Compound & Space group & Case & Method & Remark & Result \\
\hline
SnSiO₄(110) surface & C222₁, no. 20 & film 15.3 angstroms in thickness & LDA & - & calculated minimum vertical band gap 2.660 eV \\
AlGaP₂ & P4̄m2, no. 115 & As-for-P substitution (AsP), site fraction 1/16 & revPBE+D3(BJ) & doubtful: it includes the strain energy of another functional's geometry & substitutional energy 0.26 eV \\
In₂AlNP₂(112̄0) surface & P3m1, no. 156 & film 3.8 angstroms in thickness & PBEsol+D3(BJ) & doubtful: it includes the strain energy of another functional's geometry & E_surf 0.90 J m-2 \\
YScSi₂O₇ & C2, no. 5 & Al-for-Si substitution (AlSi), site fraction 1/6 & PBE0 & - & calculated maximum bandgap in the neighbourhood of the Fermi energy 4.927 eV; calculated gap between the highest occupied and lowest unoccupied levels 2.431 eV; M_tot per cell 1 μB; maximum local spin moment 0.635 μB \\
L12 Ag3Au & Pm-3m & - & PBE & - & calculated density 12.15 g cm⁻³; mean nearest-neighbor separation 2.930 Å; unit-cell edge length a 4.144 Å; average distance d_avg from Ag to the 12 nearest atoms 2.930 Å; average distance d_avg from Au to the 12 nearest atoms 2.930 Å \\
Ge2SiC & Pmm2 & P substituting for C, 6.25% P & GFN1-xTB (tight binding) & doubtful: the cells may differ in a second way, such as a distortion that only some of them made, so their differences needn't come from the stated change & density of states within about 0.4 eV of the Fermi energy 0.079 states/eV per atom \\
MgNi2O3 & P-3m1 & (10-10) surface, 7.7 Å film & PBEsol & doubtful & maximum local spin moment 0.983 μB \\
In₂PAs(112̄0) surface & R3m, no. 160 & film 6.4 angstroms in thickness & PBE+D3(BJ) & - & electron affinity χ 4.28 eV \\
B₄N₃As & P3m1, no. 156 & - & r2SCAN & - & density of states within about 0.4 eV of the Fermi energy 0.117 states/eV per atom \\
Al₃GaP₄ & P4̄3m, no. 215 & - & HSE06 & - & calculated maximum bandgap in the neighbourhood of the Fermi energy 2.297 eV; calculated gap between the highest occupied and lowest unoccupied levels 2.297 eV \\
InGa₂AlO₆ & Cm, no. 8 & neutral vacancy on the O sublattice (VO) (next to 2 Ga and 1 In), supercell size: 30 atoms, reference: pure elements & PW91 & doubtful: it includes the strain energy of another functional's geometry & formation enthalpy 2.62 eV \\
CuSe₂ (copper diselenide) & Pnnm, no. 58 & (110) surface plane, film 7.9 angstroms in thickness & PBEsol & - & density of states within about 0.2 eV of the Fermi energy 0.504 states/eV per atom \\
BeZnO₂(112̄0) surface & P3m1, no. 156 & film 8.9 angstroms in thickness & PBE & - & ionization potential (IP) 5.95 eV \\
delafossite PdCoO₂(112̄0) surface & R3̄m, no. 166 & film 8.4 angstroms in thickness & PBE & - & density of states within about 0.2 eV of the Fermi energy 0.463 states/eV per atom \\
chalcopyrite copper indium diselenide & I4̄2d, no. 122 & neutral vacancy on the Se sublattice (VSe), supercell size: 32 atoms, reference: pure elements & PBE & - & formation enthalpy 1.89 eV \\
GeSiN₂O & Cc, no. 9 & - & revPBE & - & calculated minimum vertical band gap 4.086 eV \\